Q: What does HSE06 give for Ag3 P1 Se4 (Pmn2_1)?
A: The calculated band gap is 1.4 eV.

Task: estimate the HSE06 result for the strontium cadmium arsenide SrCd2As2 (P-3m1).
Answer: calculated band gap 0.9 eV

Q: What does HSE06 give for the hafnium ruthenium arsenide Hf2Ru3As2 (R3m)?
A: The calculated band gap is 0.0 eV.

Q: What does DD-r²SCANH with spin-orbit coupling give for ilmenite-type MgSnO3?
A: The calculated band gap is 5.9 eV.
When MgSnO3 (phase not stated) is measured, the optical gap is 3.38 eV (film, direct allowed, spray-deposited from 1:1 Mg:Sn solution, annealed at 500 C, Tauc plot).

Task: estimate the HSE06 result for CsLiThTe3 (Cmcm).
Answer: calculated band gap 2.4 eV

Task: estimate the HSE06 result for Br3 Ca1 I1 Sr1 (P2_1).
Answer: calculated band gap 4.9 eV

Q: What does r2SCAN give for the Nb-Pt-Sn compound Nb2Pt3Sn3 (R3m)?
A: The calculated band gap is 0.0 eV.

Q: What does DD-r²SCANH with spin-orbit coupling give for the copper titanium sulfide Cu4TiS4 (P-43m)?
A: The calculated band gap is 2.4 eV.